First-principles data

The reaction BuPO3H2 → O2P(OH)Bu* + H* (by O-H scission; BuPO3H2 = butylphosphonic acid) on bare W(110) surface (simulation cell cross-section 1.13 nm²) was studied in optB88-vdW//r²SCAN+rVV10 (remark: not checked against measurements), where its ΔE_r for forming the adsorbed products from the non-interacting reactants, with the surface annealed equals -3.48 eV.
The reaction Si-CH3 + NH3 → Si-NH2 + CH4 of one molecule with one Si-CH3 bond in amorphous Si₃₆N₂₂C₂₈H₅₄ (SiCN:H, [H] = 39 at.%) (one representative site, d(Si–C) = 1.87 Å, attacked Si bound to 2 N + 2 C, leaving C to 3 H + 1 Si, ∠Si–C–X = 107°, 111°, 115°) was studied in PBE0-D3(BJ) on r²SCAN+rVV10 geometries (remark: the same calculation in r2SCAN+rVV10 missed its lab check on reaction energies; the glass is a bond-switching model), where its reaction energy (relative to the gas-phase molecule and pristine glass, by-product in the gas phase, negative if exothermic) equals -0.65 eV.